Compound & System & Theory & Remark & Result \\
\hline
a-Al$_2$O$_3$ with a surface OH coverage of 7.2 per nm² & reaction O-H* + HfCl4 → O-HfCl3* + HCl at a full inhibitor layer of (dimethylamino)trimethylsilane (bound by SiMe3(NMe2) + H* → SiC3H9* + C2H7N; 2.7 per nm²), surface cell area 1.11 nm² & rev-vdW-DF2//r2SCAN+rVV10 & not checked against measurements; one patch of a glass that a learned potential made; the slab has a lower form & apparent barrier (transition state vs. separated reactants) 0.17 eV; E$_{TS}$ − E$_{IS}$, with the adsorbed state as initial state (IS) 0.68 eV; shift of the transition-state energy by the inhibitor, inhibited less uninhibited surface, each at its best site 1.50 eV; ΔE, separated reactants → adsorbed products 0.00 eV; ΔE$_{rxn}$ (separated reactants → separated products) 0.01 eV \\
methylated amorphous SiO$_2$ with 2.8 × 10¹⁴ Si-CH$_3$/cm² and 1.4 × 10¹⁴ OH/cm² (SiOCH model) & reaction Ru(tmm)(CO)3 → Ru(tmm)(CO)2* + CO (Ru(tmm)(CO)3 = tricarbonyl(trimethylenemethane)ruthenium) at a full inhibitor layer of acetic acid (bound by AcOH + OH* → C2H3O2* + H2O; 0.7 per nm²), surface cell area 1.45 nm² & optB88-vdW//r2SCAN+rVV10 & not checked against measurements; an unconfirmed saddle; one patch of a glass that a learned potential made; the slab may have a lower form & apparent barrier (transition state vs. separated reactants) 0.97 eV; E$_{TS}$ − E$_{IS}$, with the adsorbed state as initial state (IS) 1.65 eV; shift of the transition-state energy by the inhibitor, inhibited less uninhibited surface, each at its best site 0.02 eV \\
amorphous hydrogenated silicon nitride (SiN:H) with 20 atomic percent hydrogen (simulation cell Si$_{44}$N$_{62}$H$_{26}$) & reaction Si-N + H2 → Si-H + H-N of one molecule with one Si-N bond, lowest value found among bonds of this type & PBE0-D3(BJ) on r2SCAN+rVV10 geometries & barely checked against measurements; the glass is a bond-switching model; probably about 0.2 eV too low, to judge by coupled cluster on molecules; the attacked bond doesn't fully break & ΔE‡ (relative to the separated gas molecule and glass) 1.10 eV \\
clean Cu(111) surface & reaction Hf(NMe2)4 → C8H23HfN4* + H* (by C-H scission; Hf(NMe2)4 = tetrakis(dimethylamido)hafnium) at a full inhibitor layer of 2,2,6,6-tetramethyl-3,5-heptanedione (enol) (bound by Hthd → C11H19O2* + ½ H2; 1.3 per nm²), surface cell area 1.48 nm² & rev-vdW-DF2//r2SCAN+rVV10 & not checked against measurements; the inhibitors move aside, over an unknown barrier & apparent barrier (transition state vs. separated reactants) 0.26 eV; E$_{TS}$ − E$_{IS}$, with the adsorbed state as initial state (IS) 1.08 eV; ΔE, separated reactants → adsorbed products 0.01 eV \\
amorphous Si3N4 with 4.3 NH2 and 4.3 NH per nm² & reaction [C2H4S2]H* + MoCl5 → [C2H4S2]MoCl4* + HCl at a full inhibitor layer of 1,2-ethanedithiol (bound by ethanedithiol + NH2* → C2H5S2* + NH3; 3.4 per nm²), 1.16 nm² cell & HSE06-D3(BJ)//r2SCAN+rVV10 & not checked against measurements; its edge-sharing tetrahedra may be unusually reactive; one patch of a glass that a learned potential made; the reference layer relaxed to a lower form; the slab has a lower form & apparent barrier (transition state vs. separated reactants) -0.40 eV; E$_{TS}$ − E$_{IS}$, with the adsorbed state as initial state (IS) 0.80 eV; ΔE, separated reactants → adsorbed products -1.14 eV; ΔE$_{rxn}$ (separated reactants → separated products) -0.71 eV \\
clean Ru(0001) surface & reaction Ru(EtCp)2 → C14H17Ru* + H* (by C-H scission; Ru(EtCp)2 = bis(ethylcyclopentadienyl)ruthenium) at a full inhibitor layer of pivalic acid (bound by tBuCOOH → C5H9O2* + ½ H2; 3.8 per nm²), less one molecule per cell,, surface cell area 1.57 nm² & r2SCAN+rVV10 & not checked against measurements; a higher saddle may lie on the way; an unconfirmed saddle; the inhibitors move aside, over an unknown barrier & apparent barrier (transition state vs. separated reactants) 0.22 eV; E$_{TS}$ − E$_{IS}$, with the adsorbed state as initial state (IS) 0.88 eV; shift of the transition-state energy by the inhibitor, inhibited less uninhibited surface, each at its best site 2.51 eV \\
bare Mo(110) & reaction [C5H7O2]* + Mo(NtBu)2(NMe2)2 → NMe2* + [C5H7O2]Mo(NtBu)2(NMe2)* (Mo(NtBu)2(NMe2)2 = bis(tert-butylimido)bis(dimethylamido)molybdenum) at a full inhibitor layer of acetylacetone (enol) (bound by Hacac → C5H7O2* + ½ H2; 3.3 per nm²), 1.54 nm² cell & rev-vdW-DF2//r2SCAN+rVV10 & not checked against measurements; from a constrained structure, not a true saddle & apparent barrier (transition state vs. separated reactants) 4.02 eV; E$_{TS}$ − E$_{IS}$, with the adsorbed state as initial state (IS) 4.66 eV \\
clean W(110) surface & reaction Mo(CO)6 → Mo(CO)5* + CO* at a full inhibitor layer of 1,3-dimethylimidazol-2-ylidene (bound by IMe → C5H7N2* + ½ H2; 3.4 per nm²), surface cell area 1.48 nm² & optB88-vdW//r2SCAN+rVV10 & not checked against measurements; other bonds change too; the top may be a constrained point on the way into the layer & apparent barrier (transition state vs. separated reactants) -0.56 eV; shift of the transition-state energy by the inhibitor, inhibited less uninhibited surface, each at its best site 3.94 eV \\